Computed values

* amorphous In-Ga oxide (In:Ga = 3:1), In atom (bonded to 6 O; 3.68 Å from the defect) at an O vacancy holding one H (charge +1; as H on metal; the missing O was bonded to 3 In; nearest metals In at 2.0 Å, In at 2.1 Å, In at 2.2 Å, In at 3.7 Å and In at 3.7 Å): r2SCAN meta-GGA (remark: such values missed their lab check, which had only other elements; a learned potential made the glass) quadrupole coupling C_Q of ¹¹⁵In -246 MHz, field-gradient asymmetry η 0.36
* hexagonal Zr₂PbC (P6₃/mmc), r²SCAN geometry: LAK + Boltzmann transport with a constant mean free path (remark: the same calculation in r2SCAN missed its lab check; so anisotropic that a polycrystal's value can lie far from the mean) apparent carrier density from the size of the mean Hall coefficient at 295 K 2.38 ×10²² cm⁻³, Hall mobility at 295 K per nm of mean free path 1.89 cm²/(V s)